Crystal & Symmetry & System & Theory & Remark & Result \\
\hline
LiNaGeTeO6 & R3 & vanadium replacing Ge, substituted fraction x = 1/4 & r²SCAN & doubtful: two programs disagree under PBEsol & substitutional energy -2.2 eV \\
W4SeS7 & - & neutral S vacancy (V_S) (site 1 of 3) in a sheet, 36-atom cell, chemical potentials of the pure elements & PBEsol & - & formation energy E_f 3.1 eV \\
Ta2AsP & P-6m2 & - & r²SCAN & - & volume per atom 17 A^3/atom \\
magnesium cadmium telluride MgCd2Te3 & P3m1 & (11-20) slab, film 4.7 angstroms in thickness & PBE & - & electron affinity χ 3.4 eV \\
scandium indium sulfide ScInS3 & Cm & (010) slab, film 3.8 angstroms in thickness & LDA & doubtful: it includes the strain energy of another functional's geometry & surface energy per unit area 0.5 J/m^2 \\
La2Pd2Cd & P4/mbm & (101) surface, 7.0 Å film & PBEsol & - & surface energy per unit area 1.2 J/m^2 \\
β-Si3N4 (0001) & P6_3/m & film 4.4 angstroms in thickness & r²SCAN & - & valence band maximum below the vacuum level 6.0 eV \\
hafnium tungsten oxide HfWO5 & Pm & N replacing O (N_O) (site 3 of 5), +2% biaxial strain in the (100) plane (indexed on the ordered cell), 20% N doping & r²SCAN & doubtful & DOS within ~0.4 eV of EF 0.488 states/eV per atom \\
indium gallium aluminum nitride InGaAl2N4 & P-42m & - & LDA & - & a-axis lattice constant 4.525 Å; cell parameter along the c axis 4.508 Å \\
TiAu4 intermetallic & I4/m & (110) slab, film 9.1 angstroms in thickness & PBEsol & - & surface energy per unit area 1.5 J/m^2 \\
Bi3SbSe2Te4 & Cm & 2D sheet, 2 layers thick & HSEsol & - & calculated electronic band gap 0.7 eV \\
Ru3Ir intermetallic & Imm2 & (100) slab, film 4.0 angstroms in thickness & PBEsol & - & DOS within ~0.2 eV of EF 1.630 states/eV per atom \\
NiFe & R-3m & (10-10) surface, 5.1 Å film & PBE & - & surface energy per unit area 2.2 J/m^2 \\
In3Te4 & R-3m & P substituting for Te (3-fold site), 1 in 16 & r2SCAN+D3(BJ) & - & a-axis lattice constant 4.261 Å; cell parameter along the c axis 40.83 Å; doped-site bond distance d_avg, averaged over the 3 nearest neighbours 2.535 Å; ΔV/V (per-atom volumes) -1.164 % \\
Nb2TaCN2 (010) & Imm2 & film 6.6 angstroms in thickness & PBE & - & workfunction 2.8 eV \\
NbTaSi2C4 & P3m1 & Bi replacing Si (Bi_Si) (site 1 of 2), substituted fraction x = 1/8 & r2SCAN+SOC & - & DOS within ~0.4 eV of EF 0.334 states/eV per atom \\